{"formula": "BaB2Se4", "sg": "Cccm", "xc": "HSE", "calculated smallest direct gap [eV]": 2.67, "calculated band gap with SOC [eV]": 2.39, "calculated smallest direct gap including spin–orbit coupling (SOC) [eV]": 2.66}